Calculated properties

Calculations on the indium gallium tungsten oxide In3Ga3WO12 [R3] with PET-OMat-S (machine-learned potential) yield a lowest zone-centre optic mode frequency (negative when imaginary) of 66.98 cm⁻¹.
With HSE06@PBE, we obtain for MgZnGe2O6 [R3] (+3% biaxial strain in the (0001) plane) a calculated minimum direct band gap of 4.269 eV.
Calculations on the lead hafnium zirconium oxide Pb2HfZrO6 [P4/mmm] (external pressure of 5 GPa) with GGA-PBE yield a calculated band gap of 2.45 eV.
Calculations on the Be-Sc compound Be5Sc [P6/mmm] ((0001)-plane biaxial strain: -1.5%) with r2SCAN meta-GGA yield a unit-cell parameter a of 4.469 angstrom, a length of lattice vector c of 3.532 angstrom, a mass density of 2.447 g/cm^3, a mean NN distance of 2.253 angstrom, a shortest bond length from Be to its first coordination sphere of 2.187 angstrom and a largest Be–ligand distance in the first coordination shell of 2.234 angstrom. Experiment gives unstrained Be5Sc (CaCu5 type, P6/mmm) a = 4.55, c = 3.5 Å. Experiment gives unstrained Be5Sc (P6/mmm) a density of 2.381 g/cm³ (X-ray density).
With GGA-PBEsol, we obtain for Hf2ZrTiO8 [P2] (remark: doubtful: it includes the strain energy of another functional's geometry) a heat of formation of -3.45 eV per atom.
With BLYP, we obtain for NbV2MoS6 [R3] (+0.5% biaxial strain in the (0001) plane) (remark: doubtful: it relaxed to a cell whose proportions differ from the given one's by over 8%) a net magnetic moment μ of 0.28 μB/atom.
Calculations on the yttrium scandium gallium nitride Y2ScGaN4 [R-3m] with MACE-MPA-0 (machine-learned potential) (remark: without LO-TO splitting) yield a highest Γ-point phonon frequency of 575 cm⁻¹.
With DFT-LDA, we obtain for ZnSc2GeO6 [P-6m2] (remark: doubtful: it includes the strain energy of another functional's geometry) a heat of formation of -2.90 eV per atom.
Calculations on the cadmium vanadium lead oxide CdV3PbO9 [Cc] with PBE+U yield a mean atomic volume of 13.8 A^3/atom.
With AM05, we obtain for ordered Cd0.5Mg0.5S [R3m] (+1.5% biaxial strain in (0001), no Poisson relaxation) an E(ε) − E(0) of 4.285 meV atom⁻¹ and an avg. in-plane stress (+ = tension) of 1.817 GPa.
Calculations on BiSb5Te6 [P3m1] with PET-OMAD-S+D3(BJ) (machine-learned potential) yield a bulk modulus B_0 of 50 GPa.
With HSE06@PBE, we obtain for a nanosheet of BiAsSe2Te (remark: doubtful) a VBM depth below vacuum of 6.10 eV.